{"compound": "Cs2LiVO4", "space_group": "Cmc21", "method": "DFT-r2SCAN", "net magnetic moment μ [μB/atom]": 0.0}
{"compound": "Cs2NbF6 (cesium niobium fluoride)", "space_group": "C2/m", "method": "DFT-r2SCAN", "remark": "the magnetic order is undecided", "net magnetic moment μ [μB/atom]": 0.1}